Calculated properties

HSE gives a neutral Mo vacancy in V2MoRu3 (P4/mmm) (24-atom cell, from the pure elements) (remark: doubtful: it includes the strain energy of another functional's geometry) a defect formation energy of 2.27 eV.
HSE gives a neutral Ti-on-Zr antisite (site 3 of 3) in Zr5Ti3N8 (P2/m) (32-atom cell, from the pure elements) (remark: doubtful: it includes the strain energy of another functional's geometry) a defect formation energy of 0.39 eV.
r²SCAN predicts that a neutral Pd vacancy (next to 4 La and 8 Pd) in InLaPd6 (P4/mmm, no. 123) (32-atom cell, from the pure elements) has a defect formation energy of 1.11 eV.
GGA-PBEsol gives a neutral Cl interstitial in KGeVCl6 (P312) (27-atom cell, from the pure elements) a defect formation energy of -0.50 eV.
r2SCAN+SOC predicts that a neutral Se vacancy (site 2 of 3) in Ta2PdSe6 (C2/m) (27-atom cell, from the pure elements) (remark: doubtful: it includes the strain energy of another functional's geometry) has a defect formation energy of 2.17 eV.
SCAN+rVV10 predicts that a neutral Se antisite on the S site (site 3 of 7) in Mo3S7SeTa (P3m1, no. 156) (48-atom cell, from the pure elements) (remark: doubtful: it includes the strain energy of another functional's geometry) has a defect formation energy of 0.66 eV.
GGA-PBEsol predicts that a neutral Hf vacancy in Au2HfZr (P4mm, no. 99) (32-atom cell, from the pure elements) has a defect formation energy of 3.31 eV.
GGA-PBEsol predicts that a neutral Sr vacancy (10-fold site) in Sr3Cr2O8 (C2) (26-atom cell, from the pure elements) has a defect formation energy of 4.36 eV.
r2SCAN+rVV10 predicts that a neutral Cs antisite on the K site in CsK2O8P2Sc (P-3m1, no. 164) (28-atom cell, from the pure elements) (remark: doubtful: it includes the strain energy of another functional's geometry) has a defect formation energy of 0.46 eV.
MACE-MPA-0 (machine-learned potential) predicts that a neutral Sn antisite on the Al site (site 1 of 2) in Al3Hf12Sn (P4/mmm, no. 123) (32-atom cell, from the pure elements) has a defect formation energy of 0.06 eV.
GGA-PBEsol gives a neutral Cu vacancy in BeCl4Cu2 (I-42m, no. 121) (35-atom cell, from the pure elements) a defect formation energy of -0.21 eV.
HSE predicts that a neutral C vacancy (site 2 of 2) in Si2CGe (Pmc21) (32-atom cell, from the pure elements) (remark: doubtful: it includes the strain energy of another functional's geometry) has a defect formation energy of 0.96 eV.
PBEsol+SOC predicts that a neutral Na-on-Ba antisite (site 1 of 2) in NaBa3Ta2O9 (P-3m1) (30-atom cell, from the pure elements) has a defect formation energy of 5.19 eV.
MACE-MPA-0 (machine-learned potential) gives a neutral native Ca interstitial in CaYZn10 (Pmmm, no. 47) (24-atom cell, from the pure elements) a defect formation energy of 2.31 eV.
HSE06+D3(BJ) gives a neutral Hf vacancy in HfSTe (P21/m, no. 11) (24-atom cell, from the pure elements) (remark: doubtful: it includes the strain energy of another functional's geometry) a defect formation energy of 5.40 eV.
r²SCAN predicts that neutral H in an interstitial position in Ga2Pt3Sr (P6/mmm, no. 191) (36-atom cell, from the pure elements) has a defect formation energy of 0.34 eV.
N12 gives neutral O in an interstitial position in Fe4Ni8Y (C2/m, no. 12) (26-atom cell, from the pure elements) (remark: doubtful: it includes the strain energy of another functional's geometry) a defect formation energy of -1.32 eV.
r²SCAN predicts that a neutral Se-on-S antisite (site 2 of 2) in Pb4S3Se (Cmmm) (32-atom cell, from the pure elements) has a defect formation energy of 0.02 eV.
LDA gives a neutral Sb vacancy (next to 1 Al and 3 In) in AlIn6P5Sb2 (R3m, no. 160) (42-atom cell, from the pure elements) (remark: doubtful: it includes the strain energy of another functional's geometry) a defect formation energy of 1.83 eV.
r²SCAN predicts that neutral Li in an interstitial position in HfMgN8Sc6 (C2/m, no. 12) (48-atom cell, from the pure elements) has a defect formation energy of 2.27 eV.
HSE gives a neutral Ni vacancy in Hf2NiAl3 (P63/mmc) (36-atom cell, from the pure elements) (remark: doubtful: it includes the strain energy of another functional's geometry) a defect formation energy of 2.86 eV.
r²SCAN gives a neutral Al antisite on the Zn site in AlMg6Zn (P-6m2, no. 187) (48-atom cell, from the pure elements) a defect formation energy of 0.19 eV.
HSE gives a neutral Hf antisite on the Zr site in As2Hf3Sb2Zr (P3m1, no. 156) (32-atom cell, from the pure elements) (remark: doubtful: it includes the strain energy of another functional's geometry) a defect formation energy of 0.45 eV.
mBEEF gives a neutral B vacancy in AuBBa2Pd6 (R-3m, no. 166) (40-atom cell, from the pure elements) (remark: doubtful: it includes the strain energy of another functional's geometry) a defect formation energy of 1.95 eV.